First-principles data

Formula, Space group, System, Method, Result
ZrTiO4, P2/c, "neutral Zr vacancy, 36-atom cell", DFT (PBEsol), mean outward shift of the defect site's first shell of neighbours 0.311 Å; largest shift of a host atom 1.340 Å
BaSrTa₂O₆, #123, "neutral vacant Ta site (Va_Ta), 30-atom cell, from the pure elements", DFT (PBEsol), defect formation energy 1.1 eV